* skutterudite rhodium triphosphide, cell and coordinates from the r²SCAN meta-GGA: DFT-PBEsol (remark: its Fermi surface is small, so slight doping could change this greatly) Sharvin conductance per unit area through the (001) plane 0.0436 ×10¹⁵ S/m², Sharvin conductance per unit area through the (110) plane 0.0430 ×10¹⁵ S/m², Sharvin conductance per unit area through the (111) plane 0.0435 ×10¹⁵ S/m²
* WAlB (space group Cmcm), r2SCAN structure, axes c < a < b: DFT-PBEsol Sharvin conductance per unit area through the (111) plane 0.390 ×10¹⁵ S/m²